Calculated properties

Calculations on orthorhombic NiFeLa2Si4 (#38) with r2SCAN yield a NN Fe–Si separation of 2.31 Å, a NN Ni–Si separation of 2.31 Å, a minimum Si–Si interatomic distance of 2.41 Å and a NN La–Si separation of 3.16 Å.